{"compound": "Pt6FeMn", "space_group": "No. 123", "method": "DFT (PBE)", "electronic density of states near the Fermi level (within about 0.2 eV) [states/eV per atom]": 0.789, "near-EF spin polarization [%]": 2.70, "maximum spin magnetic moment on a single atom [μB]": 3.775}
{"compound": "PdTi2ZrSi4", "space_group": "No. 6", "method": "WC", "electronic density of states near the Fermi level (within about 0.2 eV) [states/eV per atom]": 0.612}